We ran r²SCAN on monoclinic intermetallic ScPd2Al2 (No. 12) and found that its colour CIELAB (L*) is 76, its colour CIELAB (a*) is 0.00, its colour CIELAB (b*) is 6 and its colour CIELAB (C*) is 6. When Nb3Mo2Pd (P4/mmm) is calculated with r²SCAN, the colour CIELAB (L*) is 85, the colour CIELAB (a*) is -1, the colour CIELAB (b*) is 6 and the colour CIELAB (C*) is 6. We ran r²SCAN on orthorhombic intermetallic Y2Sn (No. 62) and found that its colour CIELAB (L*) is 75, its colour CIELAB (a*) is 2, its colour CIELAB (b*) is 2 and its colour CIELAB (C*) is 3. We ran r²SCAN on cubic cobalt iron sulfide (Co3FeS4) (No. 215) and found that its colour CIELAB (L*) is 67, its colour CIELAB (a*) is 5, its colour CIELAB (b*) is 7 and its colour CIELAB (C*) is 8. We ran r²SCAN on monoclinic Sc4SiAsSe2 (No. 10) and found that its colour CIELAB (L*) is 69, its colour CIELAB (a*) is 1, its colour CIELAB (b*) is 6 and its colour CIELAB (C*) is 6. We ran r²SCAN on tetragonal intermetallic TaCo2Pd (No. 123) and found that its colour CIELAB (L*) is 85, its colour CIELAB (a*) is 1, its colour CIELAB (b*) is 0.00 and its colour CIELAB (C*) is 1. When orthorhombic strontium yttrium selenide (SrY3Se4) (No. 65) is calculated with r2SCAN+rVV10, the colour CIELAB (L*) is 66, the colour CIELAB (a*) is 19, the colour CIELAB (b*) is 64 and the colour CIELAB (C*) is 67. We ran r2SCAN+rVV10 on Ba4PI2Br (P2/m) and found that its colour CIELAB (L*) is 37, its colour CIELAB (a*) is -16, its colour CIELAB (b*) is -11 and its colour CIELAB (C*) is 19.